DFT results

DFT-r2SCAN gives diffusion of the N vacancy along the (10-12) twin boundary in WC-type TaN (remark: not checked against measurements) a segregation energy from the same defect in bulk TaN (negative if bound) of -1.92 eV.